H-transfer step from adsorbed CH3CH to the Ru(10-15) surface, CH3CH* → CH2CH* + H* / rev-vdW-DF2 (remark: this method missed its lab check) / E_TS − E_IS, with the adsorbed reactant as initial state: 0.25 eV
H-transfer step from adsorbed MoO(C2H5)Cl2 to the Mo(110) surface, MoO(C2H5)Cl2* → MoO(C2H4)Cl2* + H* / optB88-vdW//rev-vdW-DF2 (remark: the same calculation in rev-vdW-DF2 missed its lab check) / E_TS − E_IS, with the adsorbed reactant as initial state: 0.61 eV